ordered Sc3In0.5Al0.5 (P4/mmm, no. 123)
functional: r2SCAN
modulus of the aluminum nuclear quadrupole coupling e²Qq/h: 0.765 MHz
highest Al NQR frequency: 0.229 MHz

SrSc2Pd9 (R-3m)
functional: r2SCAN
modulus of the scandium nuclear quadrupole coupling e²Qq/h: 3.33 MHz
highest Sc NQR frequency: 0.713 MHz

intermetallic Ti2MnCo (P4/mmm, no. 123)
functional: r2SCAN
modulus of the manganese nuclear quadrupole coupling e²Qq/h: 15.7 MHz
highest Mn NQR frequency: 4.71 MHz
principal EFG component Vzz at the Co site: -2.88 ×10²¹ V/m²
(Vxx − Vyy)/Vzz at the Co site: 0.01
modulus of the cobalt nuclear quadrupole coupling e²Qq/h: 29.3 MHz
highest Co NQR frequency: 6.28 MHz

ordered Sr0.5Ca0.5 (P4/nmm, no. 129)
functional: r2SCAN
modulus of the calcium nuclear quadrupole coupling e²Qq/h: 0.204 MHz
highest Ca NQR frequency: 0.044 MHz

hafnium palladium antimonide Hf2PdSb (P21/m, no. 11)
functional: r2SCAN
modulus of the antimony nuclear quadrupole coupling e²Qq/h: 54.1 MHz
highest Sb NQR frequency: 14.5 MHz

magnesium platinum germanide MgPtGe2 (Cmcm, no. 63)
functional: r2SCAN
modulus of the germanium nuclear quadrupole coupling e²Qq/h: 23.7 MHz
highest Ge NQR frequency: 3.94 MHz

intermetallic CoNi (P4/nmm, no. 129)
functional: r2SCAN
modulus of the nickel nuclear quadrupole coupling e²Qq/h: 2.83 MHz
highest Ni NQR frequency: 1.41 MHz

strontium calcium rhodium oxide Sr3CaRhO6 (R-3c, no. 167)
functional: r2SCAN
modulus of the oxygen nuclear quadrupole coupling e²Qq/h: 5.79 MHz
highest O NQR frequency: 1.73 MHz